Computed values

Be-doped (10^19 cm⁻³) BP alloyed with 15% BAs and grown at 880 °C with an anion share of 1 / VASP (PBEsol with hybrid band edges) (remark: in holes, at the solubility limit) / base-10 logarithm of the doping limit per cm³: 17.60
Ba₂NbO₆Pr (R3̄) / r2SCAN / ΔEf: -3.28 eV atom⁻¹